[PBE+D3(BJ)] 3R-MoS2 in R3m, -3% biaxial strain in the (0001) plane, other dimensions held: total energy per atom referenced to zero strain = 30.82 meV atom⁻¹, half-trace of the in-plane stress tensor (compression negative) = -9.900 GPa
[SevenNet-l3i5+D3(BJ) (machine-learned potential)] Zr2FeSe2S2 in Cm, (001) in-plane biaxial strain of -1%: total energy per atom referenced to zero strain = 1.637 meV atom⁻¹, half-trace of the in-plane stress tensor (compression negative) = -1.317 GPa
[PBE+D3(BJ)] LiCaMg2 in P4/mmm, (001) in-plane biaxial strain of +2.4% (remark: doubtful): total energy per atom referenced to zero strain = 4.355 meV atom⁻¹
[DFT (PBEsol)] wurtzite zinc oxide, (0001) in-plane biaxial strain of +1.5%: total energy per atom referenced to zero strain = 2.841 meV atom⁻¹, half-trace of the in-plane stress tensor (compression negative) = 3.148 GPa
[EAM (force field)] Ta6AgAl in Pm-3, (001) in-plane biaxial strain of -0.75%: total energy per atom referenced to zero strain = 2.034 meV atom⁻¹, half-trace of the in-plane stress tensor (compression negative) = -2.345 GPa
[DFT (PBEsol)] MoGeSi in I4mm, (001) in-plane biaxial strain of +0.8%: total energy per atom referenced to zero strain = 2.358 meV atom⁻¹, half-trace of the in-plane stress tensor (compression negative) = 3.483 GPa
[PET-OMat-S (machine-learned potential)] Ti2Ga in P63/mmc, -1% [11-20] uniaxial strain: total energy per atom referenced to zero strain = 0.797 meV atom⁻¹, uniaxial stress σ (positive in tension) = -1.533 GPa
[SevenNet-l3i5 (machine-learned potential)] MnHfO3 in R3c, (0001) in-plane biaxial strain of +0.75%: total energy per atom referenced to zero strain = 1.205 meV atom⁻¹, half-trace of the in-plane stress tensor (compression negative) = 2.089 GPa
[MACE-MPA-0 (machine-learned potential)] Mn3Ni3SbP2 in P-6, (0001) in-plane biaxial strain of +1.2%: total energy per atom referenced to zero strain = 1.665 meV atom⁻¹, half-trace of the in-plane stress tensor (compression negative) = 1.650 GPa
[MACE-MPA-0 (machine-learned potential)] C14 Laves phase TiFe2 in P63/mmc, +3% uniaxial strain along [11-20]: total energy per atom referenced to zero strain = 6.458 meV atom⁻¹, uniaxial stress σ (positive in tension) = 5.428 GPa
[PET-MAD-S 1.6 (machine-learned potential)] ordered Ge0.25Si0.75O2 in P2/m, +3% [100] uniaxial strain: total energy per atom referenced to zero strain = 6.402 meV atom⁻¹, uniaxial stress σ (positive in tension) = 8.237 GPa
[SevenNet-l3i5 (machine-learned potential)] Nb2CN in P4/mmm, +2.25% shear strain between [110] and [001]: total energy per atom referenced to zero strain = 1.315 meV atom⁻¹, stress in shear = 1.680 GPa
[DFT (PBE)] BST50 in P4/mmm, (001) in-plane biaxial strain of +1.5%: total energy per atom referenced to zero strain = 5.258 meV atom⁻¹, half-trace of the in-plane stress tensor (compression negative) = 4.534 GPa
[MACE-MPA-0 (machine-learned potential)] Ga5AlAs6 in C222, (001) in-plane biaxial strain of +1%: total energy per atom referenced to zero strain = 1.260 meV atom⁻¹, half-trace of the in-plane stress tensor (compression negative) = 0.843 GPa
[DFT (PBE)] monoclinic zirconium dioxide in P21/c, (001) in-plane biaxial strain of -0.75%: total energy per atom referenced to zero strain = 1.669 meV atom⁻¹, half-trace of the in-plane stress tensor (compression negative) = -2.737 GPa
[SevenNet-0 (machine-learned potential)] vanadium diselenide, free-standing 2D crystal, under an in-plane biaxial strain of -1%: total energy per atom referenced to zero strain = 1.245 meV atom⁻¹, avg. in-plane σ2D (tension > 0) = -0.665 N/m